Calculated properties

Calculations on the reaction Ru(EtCp)2 → C14H17Ru* + H* (by C-H scission; Ru(EtCp)2 = bis(ethylcyclopentadienyl)ruthenium) at a full inhibitor layer of pinacolborane (bound by HBpin → BC6H12O2* + ½ H2; 2.5 per nm²), less one molecule per cell, on Ru (0001), bare (1.57 nm² supercell, gas pressure 10 Pa) with transition-state theory on rev-vdW-DF2//r²SCAN+rVV10 (remark: not checked against measurements; a spectator ligand has slipped on or left its metal; an unconfirmed saddle; assumes that the H is carried off; with estimated vibrations) yield a log10(r_net / s⁻¹) per site at 150 °C, competing reactions neglected of 3.5, a log10(r_net / s⁻¹) per site at 250 °C, competing reactions neglected of 2.5 and a log10(r_net / s⁻¹) per site at 350 °C, competing reactions neglected of 1.9. Calculations on the reaction O-H* + MoO2Cl2 → O-MoO2Cl* + HCl at a full inhibitor layer of pinacolborane (bound by HBpin + H* → BC6H12O2* + H2; 2.7 per nm²) on a-Al2O3 with an OH site density of 7.2 sites/nm² (1.11 nm² supercell, gas pressure 10 Pa) with transition-state theory on optB88-vdW//r²SCAN+rVV10 (remark: not checked against measurements; from a constrained structure, not a true saddle; one patch of a glass that a learned potential made; the slab has a lower form; with estimated vibrations) yield a log10(r_net / s⁻¹) per site at 250 °C, competing reactions neglected of -4.5, a log10(r_net / s⁻¹) per site at 400 °C, competing reactions neglected of -3.7 and a log10(r_net / s⁻¹) per site at 550 °C, competing reactions neglected of -3.2. With transition-state theory on r²SCAN+rVV10, we obtain for the reaction N-H* + MoCp2H2 → N-MoH2(C5H5)* + CpH (MoCp2H2 = bis(cyclopentadienyl)dihydridomolybdenum) at a full inhibitor layer of acetic acid (bound by AcOH + NH2* → C2H3O2* + NH3; 4.3 per nm²) on a-Si3N4 surface bearing 4.3 NH2 groups and 4.3 NH groups per nm² (1.16 nm² supercell, gas pressure 10 Pa) (remark: not checked against measurements; from a constrained structure, not a true saddle; its edge-sharing tetrahedra may be unusually reactive; one patch of a glass that a learned potential made; other bonds change too; the slab has a lower form; with estimated vibrations) a log10(r_net / s⁻¹) per site at 150 °C, competing reactions neglected of -31.5, a log10(r_net / s⁻¹) per site at 250 °C, competing reactions neglected of -25.8 and a log10(r_net / s⁻¹) per site at 350 °C, competing reactions neglected of -21.9. Calculations on the reaction HfI4 → HfI4* (between the inhibitors) at a full inhibitor layer of (dimethylamino)trimethylsilane (bound by SiMe3(NMe2) + H* → SiC3H9* + C2H7N; 2.5 per nm²), less one molecule per cell, on a-HfO2 with an OH site density of 6.7 sites/nm² (1.19 nm² supercell, gas pressure 10 Pa) with transition-state theory on optB88-vdW//r²SCAN+rVV10 (remark: not checked against measurements; a higher saddle may lie on the way; a lower path may exist; from a constrained structure, not a true saddle; one patch of a glass that a learned potential made; the top may be a constrained point on the way into the layer; with estimated vibrations) yield a log10(r_net / s⁻¹) per site at 150 °C, competing reactions neglected of 3.4, a log10(r_net / s⁻¹) per site at 250 °C, competing reactions neglected of 3.1 and a log10(r_net / s⁻¹) per site at 350 °C, competing reactions neglected of 1.3. With transition-state theory on rev-vdW-DF2//r²SCAN+rVV10, we obtain for the reaction Mo(PhEt)(PhEt·H)* + H2 → MoH(PhEt)* + PhEt·H2 on a-SiO2 (4.1 OH/nm²) bearing O-Mo(PhEt)(PhEt·H)* formed by O-H* + Mo(PhEt)2 → O-Mo(PhEt)(PhEt·H)* (1.45 nm² supercell, gas pressure 10 Pa) (remark: not checked against measurements; a lower path may exist; one patch of a glass that a learned potential made; the precursor's own reaction is doubtful; the slab has a lower form) a log10(r_net / s⁻¹) per site at 150 °C, competing reactions neglected of -13.1. With transition-state theory on HSE06-D3(BJ)//r²SCAN+rVV10, we obtain for the reaction O-H* + Ru(EtCp)(dmpd) → O-Ru(EtCp)* + Hdmpd (Ru(EtCp)(dmpd) = (2,4-dimethylpentadienyl)(ethylcyclopentadienyl)ruthenium) on a-WO3 surface (4.1 OH nm⁻²) representing the native oxide of tungsten (1.46 nm² supercell, gas pressure 10 Pa) (remark: r2SCAN+rVV10 missed its lab check on sticking probabilities; a lower path may exist; one patch of a glass that a learned potential made; the saddle may be that of another motion) a log10(r_net / s⁻¹) per site at 150 °C, competing reactions neglected of 4.1, a log10(r_net / s⁻¹) per site at 250 °C, competing reactions neglected of 4.1, a log10(r_net / s⁻¹) per site at 350 °C, competing reactions neglected of 4.0 and a log10(r_net / s⁻¹) per site at 450 °C, competing reactions neglected of 3.8. Calculations on the reaction [C4H9S]* + Ta(NtBu)(NMe2)3 → NMe2* + [C4H9S]Ta(NtBu)(NMe2)2 (Ta(NtBu)(NMe2)3 = (tert-butylimido)tris(dimethylamido)tantalum) at a full inhibitor layer of butanethiol (bound by BuSH → C4H9S* + ½ H2; 5.9 per nm²) on bare Mo(110) (1.54 nm² cell, gas at 10 Pa) with transition-state theory on optB88-vdW//r²SCAN+rVV10 (remark: not checked against measurements; a surface atom is drawn up, over an unknown barrier; an inhibitor lifts off the surface, over an unknown barrier; from a constrained structure, not a true saddle; the final products' energy is unknown; with estimated vibrations) yield a log10(r_net / s⁻¹) per site at 150 °C, competing reactions neglected of -97.7, a log10(r_net / s⁻¹) per site at 250 °C, competing reactions neglected of -80.2 and a log10(r_net / s⁻¹) per site at 350 °C, competing reactions neglected of -68.3. With transition-state theory on r²SCAN+rVV10, we obtain for the reaction O-[C3H9Si]* + HfCl4 → O-HfCl3* + [C3H9Si]Cl at a full inhibitor layer of (dimethylamino)trimethylsilane (bound by SiMe3(NMe2) + H* → SiC3H9* + C2H7N; 3.4 per nm²) on OH- and H-passivated Si(100)-(2×1) with one of each on every dimer and the OH groups lined up on a single side of the row (1.18 nm² supercell, gas pressure 10 Pa) (remark: not checked against measurements; from a constrained structure, not a true saddle; the final products' energy is unknown; with estimated vibrations) a log10(r_net / s⁻¹) per site at 150 °C, competing reactions neglected of -37.8, a log10(r_net / s⁻¹) per site at 250 °C, competing reactions neglected of -30.8 and a log10(r_net / s⁻¹) per site at 350 °C, competing reactions neglected of -26.0. With transition-state theory on optB88-vdW//r²SCAN+rVV10, we obtain for the reaction HfCp(NMe2)3 → C11H22HfN3* + H* (by C-H scission, on the surface's metal atoms; HfCp(NMe2)3 = (cyclopentadienyl)tris(dimethylamido)hafnium) on distorted bare cubic TaN(100) surface (1.54 nm² supercell, gas pressure 10 Pa) (remark: r2SCAN+rVV10 missed its lab check on sticking probabilities; a structure isn't fully relaxed; includes a rearrangement of the surface; its electronic state is in doubt; the ideal slab's distortion is peculiar to this cell; with estimated vibrations) a log10(r_net / s⁻¹) per site at 150 °C, competing reactions neglected of 1.1, a log10(r_net / s⁻¹) per site at 250 °C, competing reactions neglected of 3.4, a log10(r_net / s⁻¹) per site at 350 °C, competing reactions neglected of 4.0 and a log10(r_net / s⁻¹) per site at 450 °C, competing reactions neglected of 4.0. With transition-state theory on rev-vdW-DF2//r²SCAN+rVV10, we obtain for the reaction O-H* + TiCl4 → O-TiCl3* + HCl at a full inhibitor layer of acetylacetone (enol) (bound by Hacac + OH* → C5H7O2* + H2O; 2.0 per nm²) on a-TiO2 with an OH site density of 4.1 sites/nm² (1.46 nm² supercell, gas pressure 10 Pa) (remark: not checked against measurements; from a constrained structure, not a true saddle; one patch of a glass that a learned potential made; the products lie above the transition state; with estimated vibrations) a log10(r_net / s⁻¹) per site at 150 °C, competing reactions neglected of 4.2, a log10(r_net / s⁻¹) per site at 250 °C, competing reactions neglected of 4.0 and a log10(r_net / s⁻¹) per site at 350 °C, competing reactions neglected of 3.7. With transition-state theory on r²SCAN+rVV10, we obtain for the reaction Co(CO)2* + H2 → Co(CO)(H2)* + CO on TiN(111), with a full layer of O in the places of the next N, and H on one O in three, carrying the product of O-H* + CoCp(CO)2 → O-Co(CO)2* + CpH (0.93 nm² cell, gas at 10 Pa) (remark: not checked against measurements; includes a rearrangement of the surface; the precursor's own reaction is doubtful) a log10(r_net / s⁻¹) per site at 150 °C, competing reactions neglected of -13.1, a log10(r_net / s⁻¹) per site at 250 °C, competing reactions neglected of -10.0, a log10(r_net / s⁻¹) per site at 350 °C, competing reactions neglected of -7.9 and a log10(r_net / s⁻¹) per site at 450 °C, competing reactions neglected of -6.4. With transition-state theory on r²SCAN+rVV10, we obtain for the reaction [C4H9S]* + HfI4 → I* + [C4H9S]HfI3 at a full inhibitor layer of butanethiol (bound by BuSH → C4H9S* + ½ H2; 6.1 per nm²) on W (110), bare (1.48 nm² supercell, gas pressure 10 Pa) (remark: not checked against measurements; an inhibitor lifts off the surface, over an unknown barrier; from a constrained structure, not a true saddle; the final products' energy is unknown; with estimated vibrations) a log10(r_net / s⁻¹) per site at 150 °C, competing reactions neglected of -43.7, a log10(r_net / s⁻¹) per site at 250 °C, competing reactions neglected of -35.7 and a log10(r_net / s⁻¹) per site at 350 °C, competing reactions neglected of -30.3. With transition-state theory on rev-vdW-DF2//r²SCAN+rVV10, we obtain for the reaction MoCl5 → MoCl4* + Cl* at a full inhibitor layer of butanal (bound by butanal → C4H7O* + ½ H2; 6.1 per nm²) on bare Co(0001) (1.47 nm² cell, gas at 10 Pa) (remark: not checked against measurements; a product has no bond to the surface, and might desorb; an unconfirmed saddle; the adsorbed precursor is ionized, so this holds only at about one per cell; the inhibitors move aside, over an unknown barrier; the product can fall back, so it assumes a further step that takes 1 s; with estimated vibrations) a log10(r_net / s⁻¹) per site at 250 °C, competing reactions neglected of -16.4, a log10(r_net / s⁻¹) per site at 400 °C, competing reactions neglected of -13.0 and a log10(r_net / s⁻¹) per site at 550 °C, competing reactions neglected of -10.9. With transition-state theory on rev-vdW-DF2//r²SCAN+rVV10, we obtain for the reaction [C4H9S]* + Ru(PhEt)(Et-chd) → [C4H9S]Ru(PhEt)* + Et-chd (Ru(PhEt)(Et-chd) = (1-ethyl-1,4-cyclohexadiene)(ethylbenzene)ruthenium) at a full inhibitor layer of butanethiol (bound by BuSH → C4H9S* + ½ H2; 6.1 per nm²), less one molecule per cell, on bare Cu(111) (1.48 nm² cell, gas at 10 Pa) (remark: not checked against measurements; from a constrained structure, not a true saddle; its electronic state is in doubt; the final products' energy is unknown; with estimated vibrations) a log10(r_net / s⁻¹) per site at 150 °C, competing reactions neglected of -42.5, a log10(r_net / s⁻¹) per site at 250 °C, competing reactions neglected of -34.3 and a log10(r_net / s⁻¹) per site at 350 °C, competing reactions neglected of -28.7. Calculations on the reaction Ru(acac)2(CO)2 → Ru(acac)(CO)2* + acac* (Ru(acac)2(CO)2 = bis(acetylacetonato)dicarbonylruthenium) on monoclinic ZrO2(-111), hydroxylated (4.5 bridging OH per nm²) (1.33 nm² supercell, gas pressure 10 Pa) with transition-state theory on HSE06-D3(BJ)//r²SCAN+rVV10 (remark: r2SCAN+rVV10 missed its lab check on sticking probabilities; a higher saddle may lie on the way; crowded by its periodic images; includes a rearrangement of the surface; the adsorbed molecule has a nearly broken bond; the product can fall back, so it assumes a further step that takes 1 s) yield a log10(r_net / s⁻¹) per site at 150 °C, competing reactions neglected of -0.9, a log10(r_net / s⁻¹) per site at 250 °C, competing reactions neglected of 1.5, a log10(r_net / s⁻¹) per site at 350 °C, competing reactions neglected of 1.4 and a log10(r_net / s⁻¹) per site at 450 °C, competing reactions neglected of -0.5. Calculations on the reaction MoCl5 → MoCl4* + Cl* on hydroxylated hexagonal La2O3(0001), with 10.0 OH per nm² (1.20 nm² cell, gas at 10 Pa) with transition-state theory on ωB97M-V//r²SCAN+rVV10 (remark: r2SCAN+rVV10 missed its lab check on sticking probabilities; a higher saddle may lie on the way; a lower path may exist; includes a rearrangement of the surface; other bonds change too; the product can fall back, so it assumes a further step that takes 1 s; the slab has a lower form; the surface has many forms, and lower ones may exist) yield a log10(r_net / s⁻¹) per site at 150 °C, competing reactions neglected of 1.7, a log10(r_net / s⁻¹) per site at 250 °C, competing reactions neglected of 1.5, a log10(r_net / s⁻¹) per site at 350 °C, competing reactions neglected of 1.5 and a log10(r_net / s⁻¹) per site at 450 °C, competing reactions neglected of 1.4. Calculations on the reaction C4H9S* → C4H9* + S* at a full inhibitor layer of butanethiol (bound by BuSH → C4H9S* + H*; 2.5 per nm²) on bare TiC(100) surface (1.21 nm² supercell) with transition-state theory on optB88-vdW//r²SCAN+rVV10 (remark: r2SCAN+rVV10 missed its lab check on layers' densities and losses; a product that is written as adsorbed lies loose; the loss may only thin the layer; the product can fall back, so it assumes a further step that takes 1 s; the products may lie far above their lowest places; with estimated vibrations) yield a log10(r_net / s⁻¹) per site at 150 °C, competing reactions neglected of -4.3, a log10(r_net / s⁻¹) per site at 250 °C, competing reactions neglected of -3.3, a log10(r_net / s⁻¹) per site at 350 °C, competing reactions neglected of -2.6 and a log10(r_net / s⁻¹) per site at 450 °C, competing reactions neglected of -2.1. Calculations on the reaction C4H12NOSi* + H* → C4H13NOSi at a full inhibitor layer of bis(dimethylamino)dimethylsilane (bound by SiMe2(NMe2)2 + H* → SiC4H12N* + C2H7N; 1.9 per nm²) on native-oxide model for ruthenium consisting of a disordered RuO2 layer on Ru(0001) with 3.8 OH per square nanometre (1.57 nm² supercell) with transition-state theory on r²SCAN+rVV10 (remark: this method missed its lab check on layers' densities and losses; one patch of a glass that a learned potential made; the loss may only thin the layer) yield a log10(r_net / s⁻¹) per site at 150 °C, competing reactions neglected of -5.4, a log10(r_net / s⁻¹) per site at 250 °C, competing reactions neglected of -0.6, a log10(r_net / s⁻¹) per site at 350 °C, competing reactions neglected of 2.7 and a log10(r_net / s⁻¹) per site at 450 °C, competing reactions neglected of 5.0. With transition-state theory on HSE06-D3(BJ)//r²SCAN+rVV10, we obtain for the reaction MoH(C5H5)2* + H2 → MoH2(C5H5)* + CpH on product state of O-H* + MoCp2H2 → O-MoH(C5H5)2* + H2 on a-Ta2O5 at 4.7 OH nm⁻² (1.27 nm² supercell, gas pressure 10 Pa) (remark: not checked against measurements; its electronic state is in doubt; one patch of a glass that a learned potential made; the precursor's own reaction is doubtful; the slab has a lower form) a log10(r_net / s⁻¹) per site at 150 °C, competing reactions neglected of -21.4, a log10(r_net / s⁻¹) per site at 250 °C, competing reactions neglected of -16.8, a log10(r_net / s⁻¹) per site at 350 °C, competing reactions neglected of -13.7 and a log10(r_net / s⁻¹) per site at 450 °C, competing reactions neglected of -11.5.